DFT results

compound, space group, case, functional, remark, result
a 7-layer stack of BN in Ab Bc Ca Ab Bc Ca Ab stacking, -, "sites lettered from the bottom, anions in capitals", optB86b-vdW, not checked against measurements, "ΔV (electrostatic potential averaged over atomic sites, layer 2 − layer 1, counted from the bottom) 163.3 mV; ΔV (electrostatic potential averaged over atomic sites, layer 3 − layer 2, counted from the bottom) 147.8 mV; ΔV (electrostatic potential averaged over atomic sites, layer 4 − layer 3, counted from the bottom) 147.0 mV; ΔV (electrostatic potential averaged over atomic sites, layer 5 − layer 4, counted from the bottom) 146.7 mV; ΔV (electrostatic potential averaged over atomic sites, layer 6 − layer 5, counted from the bottom) 145.2 mV; ΔV (electrostatic potential averaged over atomic sites, layer 7 − layer 6, counted from the bottom) 117.9 mV"
gas-phase dissociation SiMe(OEt) → SiMe + OEt, -, -, PBE0-D3(BJ)//ωB97X-D3(BJ), not checked against measurements; a structure keeps a stray imaginary mode, bond dissociation energy D_0 4.45 eV
amorphous SiO2 surface bearing 4.1 OH groups per nm², -, "reaction C4H7O2* + H* → nPrCOOH at a full inhibitor layer of butanoic acid (bound by nPrCOOH + OH* → C4H7O2* + H2O; 3.4 per nm²), 1.45 nm² cell", r2SCAN+rVV10, this method missed its lab check on layers' densities and losses; one patch of a glass that a learned potential made; the slab has a lower form, ΔE_rxn (separated products) 1.61 eV
polar orthorhombic (Pca21) Hf0.5Zr0.5O2 with Fe on 6.25% of the cation sites and compensating vacancies on 1.56% of the O sites, -, "stress-free, one quasi-random Hf15Zr15Fe2O63 cell, uniform polarization reversal through the tetragonal structure", LDA, not checked against measurements; the tetragonal structure is distorted, polarization reversal barrier 40.1 meV per formula unit; energy difference between the reversed and initial states at fixed dopant positions 5.7 meV per formula unit; Psp (half the switching charge along c) 52.6 μC/cm2
bulk LaF3, P-3c1, "etch reaction LaF3(s) + DME(g) → LaF3(DME)(g) (DME = 1,2-dimethoxyethane)", r2SCAN+rVV10, -, overall reaction energy per atom removed 3.06 eV
otherwise clean Si(001)-2×1, -, "band of the bend of GeH bonded to Ge and two Si (2 modes per cell) at the reacting site before the step Cl* + H* → HCl(g) (at the two atoms of one dimer (Ge-Cl and Ge-H)), 2.4 nm² cell", r2SCAN+rVV10, "not checked against measurements; this method's intensities are noisy on Si and Ge, and weak ones by twofold or more", IR intensity per cell with the field normal to the surface 0.0 km/mol
dissociative attachment process e + NbF5(PH3) → F + NbF4(PH3)⁻ in the gas phase, -, -, PBE0-D3(BJ)//ωB97X-D3(BJ), not checked against measurements; a ground state's spin is unsure, thermochemical threshold Eth(0 K) 3.87 eV
gaseous HfCpMe2⁻, -, "singlet, anion of: (cyclopentadienyl)dimethylhafnium", r2SCAN-D4//ωB97X-D3(BJ), -, ΔE(singlet → triplet) excluding zero-point energy 0.12 eV
vacuum-separated ZrO2 (101) slab containing 8 cation planes and constructed from the non-centrosymmetric orthorhombic structure (space group Pca2_1), -, "polar axis c, with 2 H2O taken up on each face per 37 Å² cell", r2SCAN+rVV10, not checked against measurements; it may have no barrier to the lower form; sensitive to the arrangement of H; only metastable, "vacuum level difference between the polar faces (positive minus negative) -1.95 eV; change in ionization potential relative to the bare film (from the bulk VBM, averaged over both surfaces) -0.84 eV"
the 180° domain wall on (010) in polar orthorhombic (Pca21) Hf0.5Zr0.5O2, -, "with the tetragonal pattern reversed and the polar layers in register, which is locally Pbca, cations ordered in planes that alternate along c, at +2% biaxial strain across the polar axis", r2SCAN+rVV10, not checked against measurements, "calculated Eg (of a single domain, on the supercell's k-mesh) 4.49 eV; calculated Eg (with the walls, on the supercell's k-mesh) 4.40 eV; ΔE_VBM relative to a single domain -0.01 eV; conduction band edge relative to a single domain's -0.09 eV"
wurtzite Al0.67Sc0.33N with substitutional Be (2.08% of cations) and substitutional O (2.08% of anions), -, "stress-free, one quasi-random Al31Sc16BeN47O cell", r2SCAN, not checked against measurements, a 3.263 angstrom; lattice parameter c 5.002 angstrom
the gas-phase ion-pair formation e⁻ + AlH → Al⁺ + H⁻ + e⁻, -, -, ωB97M-V//ωB97X-D3(BJ), not checked against measurements, thermochemical threshold Eth(0 K) 8.01 eV
single Zn atom adsorbed on a two-monolayer pseudomorphic Zn film on Cu(111), -, -, transition-state theory on r2SCAN+rVV10, "not checked against measurements; the added element's arrangement is assumed; only a scale, as the barrier is under 3 kT", "rate constant k_hop(25 °C) per path, easiest direction 5e+11 s⁻¹; rate constant k_hop(100 °C) per path, easiest direction 5.3e+11 s⁻¹; rate constant k_hop(250 °C) per path, easiest direction 5.7e+11 s⁻¹; rate constant k_hop(400 °C) per path, easiest direction 5.9e+11 s⁻¹"
Mo(NH2)Cp2 adsorbed on Mo/N-terminated β-Mo2N(001), -, -, rev-vdW-DF2, -, shortest Mo–N bond length between adsorbate and surface 2.14 angstrom; shortest adsorbate-surface Mo-Mo bond length 2.63 angstrom; shortest C–Mo bond length between adsorbate and surface 2.25 angstrom; shortest H–Mo bond length between adsorbate and surface 2.05 angstrom; shortest N–Mo bond length between adsorbate and surface 2.14 angstrom; d_max(Mo-C) within the adsorbate 2.43 angstrom
amorphous In-Ga-Zn oxide (In:Ga:Zn = 1:4:1), -, metal with a share of the trapped electrons at an O vacancy holding one H (charge -1; with two electrons trapped on metals), HSE06 ΔSCF on r2SCAN geometries, "not checked against measurements; a learned potential made the glass; without the cell's charged background, about 0.2 eV higher per unit of positive charge; some sites may ionize in a larger cell; some sites include a lasting rearrangement of the glass; most sites are probably less stable than at charge +1", "site-averaged Ga 2p CLS (7 Ga sites, site BE minus mean Ga BE in the defect-free film) -0.60 eV; ΔEB(Ga 2p) relative to the Ga average in the defect-free film (minimum of 7 Ga sites) -1.06 eV; shift in Ga 2p core-electron binding energy (ΔCEBE) from the Ga average of the film without defects, maximum of 7 gallium sites 0.20 eV"
acid-promoted hydrolysis of the Si–C linkage in Si(CH2SiH3)2(OH)–CH2SiH3 (model compound for SiC or SiCO) with aqueous H3O⁺, -, "3 further explicit waters, etchant at 1 mol/L, dissociative path", r2SCAN-D4/SMD//B3LYP-D4, "this method missed its lab check; no saddle was found, so a constrained structure stands in for it; in ωB97M-V/SMD it lies below a neighboring minimum, so is no barrier from that side; probably too high, as the hydronium must stay beside the bond", "Gibbs energy of the fourth transition state relative to the separated reactants (Si-O forms and H transfer, 25 °C) 102.6 kJ/mol"